* gas-phase dissociative electron attachment e⁻ + Ta(NtBu)Cl → Ta(NtBu)⁻ + Cl: CCSD(T)//ωB97X-D3(BJ) (remark: not checked against measurements; spin-contaminated) thermochemical threshold energy at 0 K 3.93 eV
* InGaZnO4 in a low-density amorphous state at 5.24 g/cm³, O atom (neighbours Zn at 1.99 Å (which has 4 O), Zn at 2.08 Å (4 O), In at 2.10 Å (5 O), In at 2.19 Å (6 O)), defect-free, melt-quenched sample 6, broadened by 1 eV, energy scale aligned to the experimental peak of ZnO: r2SCAN with half a core hole (remark: such values missed their lab check; a learned potential made the glass) onset of the O K-edge absorption (where the cross-section reaches 0.25 Mb) 531.93 eV, centroid of the O K-edge absorption (over 528 to 548 eV) 538.58 eV, peak energy of the O K-edge absorption (1st of 2 peaks) 534.4 eV, peak energy of the O K-edge absorption (2nd of 2 peaks) 538.5 eV
* reaction Ru(C2H5)Cp(CO)* → Ru(C2H5)(CO)* + (Cp)* on Ru(10-15): harmonic transition-state theory on RPBE//rev-vdW-DF2 (remark: an adsorbate's ring lies on the surface, and has nearly left its metal; the barrier may be too low, as DFT didn't follow the whole path; the barrier may be far too high, as the path may not begin at the reactant's lowest pose) log10 of the forward rate constant in s⁻¹ (200 °C) 9.4, log10 of the forward rate constant in s⁻¹ (300 °C) 10.0, log10 of the forward rate constant in s⁻¹ (400 °C) 10.4
* missing O atom with S added, near the boundary of amorphous La2O3 on amorphous SiO2, 0.5 angstroms inside the La2O3 (amorphous) from interface 1: HISS (remark: one site in one model; shallow levels aren't counted; includes a wider rearrangement of the stack; its depth differs with its charge) stable charge with the Fermi level at the VBM of amorphous La2O3 2 e, stable charge with the Fermi level at the CBM of amorphous La2O3 -2 e
* InP, P vacancy neighboring a Si dopant on an In site, charge +1, spin 1/2, about Cs symmetry, nucleus: Si with 3 P at 2.28 Å, part of the defect and with the most spin: PBEsol on HSE06 geometries net spin on the atom (in its Voronoi cell) 0.436 electrons
* GaAs, As vacancy neighboring a Sn dopant on a Ga site, charge +1, spin 1/2, about Cs symmetry, nucleus: Ga with 4 As at 2.45 to 2.46 Å, 7.85 Å from the atom with the most spin: PBEsol on HSE06 geometries (remark: this charge is never the stable one) net spin on the atom (in its Voronoi cell) 0.026 electrons
* reaction [WO2(C2H4NO2)(OH)2]⁻ + C2H5NO2 ⇌ [WO3(C2H4NO2)(C2H5NO2)]⁻ + H2O in aqueous solution, ligand, in any protonation state: glycinate: PBE0-D3(BJ)/SMD//B3LYP-D4 with 12 explicit outer waters (remark: not checked against measurements, and ωB97M-V/SMD's mean absolute error on binding constants is 2.5 log units) log10 of the equilibrium constant at 25 °C -0.2
* S-covered Ge(100) at 9.4 S atoms/nm², starting from the clean p(2×2) buckled-dimer surface, A = 1.28 nm² per surface cell: r2SCAN+rVV10 (remark: a rebuilt layer, which a real surface needn't reach) mean Bader charge before the modification (surface Ge bonded to 1 S of the added atoms) -0.06 e, mean Bader charge after the modification (surface Ge bonded to 1 S of the added atoms) 0.33 e, mean length of the intact back bonds to Ge before the modification (surface Ge bonded to 1 S of the added atoms) 2.495 Å, mean length of the intact back bonds to Ge after the modification (surface Ge bonded to 1 S of the added atoms) 2.465 Å
* Pca2_1 ZrO2:Mg with 3.12% Mg on the cation sublattice and 1.56% compensating plus 3.12% uncompensated V_O on the O sublattice, no applied stress, Zr31MgO61 quasirandom supercell (one configuration), homogeneous reversal via polar-spacer layer interchange: HSE06 on r2SCAN+rVV10 geometries calculated band gap (at the transition state) 2.08 eV
* 4H-SiC (P63mc) doped with oxygen to 1.3×10²¹ cm⁻³ (2.78% of the silicon sites), ordered neutral dopant array, h-type site with 4 carbon neighbours, undoped r2SCAN cell, mirror (m) site symmetry, no spin-orbit coupling: HSE06 on r2SCAN geometries (remark: not checked against measurements; another form is close in energy, and other methods may prefer it) dopant scattering potential for electrons (rms matrix element times cell volume, between states 0.79 Å⁻¹ apart and 0.40 eV from the band edge) 54 eV Å³
* amorphous Ti45Si30C25, melt-quenched, atoms at rest: r2SCAN + Kubo-Greenwood on PBEsol geometries (remark: this method missed its lab check on glasses; some light atoms bonded to each other; a learned potential made the glass) residual resistivity 206 μΩ cm
* α-quartz SiO2 [P3_221, trigonal], F interstitial neighboring a Sn dopant on a Si site, energetically preferred configuration in each charge state: HSE06 (remark: the supercell may bias an open shell's anisotropy; not checked against measurements) transition level above the valence band top at a hydrostatic volume change of -1.5% (0/-1) 1.627 eV, transition level above the valence band top at a hydrostatic volume change of +1.5% (0/-1) 1.581 eV, transition level above the valence band top at -2% biaxial strain in the (001) plane (0/-1) 1.687 eV, transition level above the valence band top at -1% strain under uniaxial stress along [100] in the most favourable orientation (0/-1) 1.632 eV
* clean Ir(111) surface, Si atom (bonded to 3 H, and to Ir of the surface) of intact adsorbed SiH3, adsorbed at a surface density of 0.98 × 10¹⁴ per cm²: r2SCAN ΔSCF on r2SCAN+rVV10 geometries (remark: its lab check passed, but had no case like this; at best metastable, as a reacted form is lower) core-level Si 2p3/2 binding energy (from the Fermi level, calibrated to one measured line) 98.79 eV
* 3-atom Pt nucleus on a Rh(111) substrate, lowest-energy structure found, unreacted with the surface: RPBE (remark: the same calculation in r2SCAN+rVV10 missed its lab check) binding energy per atom against isolated adatoms (positive if bound) 0.34 eV, energy to detach one atom as an isolated adatom 0.74 eV, energy per atom relative to the bulk metal 0.43 eV, binding energy per atom against free atoms (positive if bound) 4.39 eV
* HfZrO4 [Pc], La on Hf's site next to W on Hf's site, polar orthorhombic phase, Hf and Zr in alternate (001) planes, charge -1, spin 1, about C1 symmetry, nucleus: Zr with 7 O at 2.01 to 2.34 Å, 3.44 Å from the atom with the most spin: HSE06 (remark: hardly checked against measurements for such a metal; the isotropic part is numerically unsure by about 3 MHz; the isotropic part lacks core polarization) principal ⁹¹Zr hyperfine value (smallest in size) -4.27 MHz, principal ⁹¹Zr hyperfine value (middle in size) -4.83 MHz, principal ⁹¹Zr hyperfine value (largest in size) -5.87 MHz
* bare Al(111) surface, ordered monolayer of the phosphonic acid C8H19O3P (R-PO(OH)2 → RPO3* + H2, R = octyl), coverage 3.63 molecules nm⁻², 1 per surface cell: BEEF-vdW on rev-vdW-DF2 geometries (remark: this kind of calculation missed its lab check; such changes were mostly too negative; a thicker slab binds a little more weakly) change in work function on coating -1.03 eV
* glassy Ga2O3, O atom (bonded to 3 Ga; 3.19 Å from the defect) at interstitial H (charge +1; as a hydroxyl; nearest metals Ga at 2.5 Å, Ga at 2.5 Å, Ga at 2.6 Å, Ga at 2.8 Å and Ga at 2.8 Å): r2SCAN (remark: such values missed their lab check; a learned potential made the glass) quadrupole coupling C_Q of ¹⁷O 4.22 MHz, field-gradient asymmetry η 0.66
* Si(100)-(2×1), with one H on each dimer atom, etch step (*Si)2(*SiH)Si• + Cl2(g) → (*Si)2(*SiH)SiCl + Cl(g) (the dangling bond taking Cl from Cl2), 1.18 nm² cell: r2SCAN+rVV10 Si-Cl distance at the transition state (a bond that the reaction forms) 3.01 Å, Cl-Cl distance at the transition state (a bond that the reaction breaks) 2.17 Å, lower bound on the transition state's imaginary frequency 246 cm-1
* β-phase Si3N4 (0001) surface with areal densities of 6.0 NH2/nm² and 6.0 NH/nm², band of the symmetric N-H stretch of NH2 bonded to Si (one mode per cell) at the reacting site before the step N-H* + N-Hf(NH2)3* → (N)2Hf(NH2)2* + NH3 (earlier: HfCl4 binds at N-H and loses Cl as HCl, then NH3 replaces the grafted group's Cl with NH2, releasing HCl (three times)), A_cell = 1.5 nm²: rev-vdW-DF2 (remark: not checked against measurements) infrared intensity (per cell, field normal to the surface) 2.4 km/mol
* I transfer to the surface (TaI5* → TaI4* + I*) on the Si-terminated TaSi2(10-12) slab with a preadsorbed Cl layer of 7.9 atoms nm⁻², lateral cell area: 1.53 nm²: r2SCAN+rVV10//rev-vdW-DF2 (remark: the same calculation in rev-vdW-DF2 missed its lab check on clean surfaces' barriers; the surface itself rearranges; counts from the reactant's rearranged layer; the top may be too high, as its layer is in a higher form than the reactant's; may include a further rebuilding of the surface; any barrier to entering the layer is left out; only an estimate, as no saddle converged) energy of the transition state relative to the gas-phase reactant 0.30 eV
* CH3N(CH)CH3 on Al/Ru-terminated RuAl(110): rev-vdW-DF2 shortest bond from adsorbate C to surface Ru 2.07 Å, shortest bond from adsorbate C to surface Al 2.38 Å, shortest bond from adsorbate N to surface Al 2.09 Å, longest C-N bond length within the adsorbate 1.50 Å
* gas-phase reaction WCl3I3 + HI → WCl2I4 + HCl: CCSD(T)//ωB97X-D3(BJ) (remark: the same calculation in ωB97M-V missed its lab check on transition metals' reaction enthalpies) reaction enthalpy at 298 K -5.1 kJ/mol
* (001)-oriented polar orthorhombic Hf0.5Zr0.5O2 (space group Pca2_1) between short-circuited (110)-oriented molybdenum electrodes, 8 cation planes thick, ordered alloy, bcc Mo strained to fit the film, abrupt single-domain model, polarization counted from cubic fluorite, with Zn in place of all the outermost cations and 1 O removed for each outermost cation at its top interface, polarized away from the top interface, planes counted from the interface that the polarization points away from: r2SCAN+rVV10 (remark: not checked against measurements) density of states at the Fermi level in cation plane 7 0.0075 per eV per cation, density of states at the Fermi level in cation plane 8 0.16 per eV per cation
* amorphous In-Zn-O with In:Zn = 1:1, Zn atom (bonded to 4 O at 1.94 to 2.11 Å), quenched structure 5, no defects: r2SCAN with semicore states (remark: such values missed their lab check; a learned potential made the glass) quadrupole coupling C_Q of ⁶⁷Zn 19.4 MHz